| crystal | space group | case | theory | result |
|---|---|---|---|---|
| Pd<sub>7</sub>MoSe<sub>16</sub> | R-3, rhombohedral | - | r²SCAN+rVV10 | V/N 20 Å³/atom |
| ordered Cd<sub>0.6</sub>Zn<sub>0.4</sub>Te<sub>0.2</sub>Se<sub>0.8</sub> | Imm2, orthorhombic | native Se interstitial (Se<sub>i</sub>) | r²SCAN+rVV10 | binding energy of a single interstitial Se atom -1.23 eV; ΔV<sub>rel</sub>(Se_i) 20.1 Å^3; change in total magnetic moment of the cell on adding one Se atom 0.00 μ_B |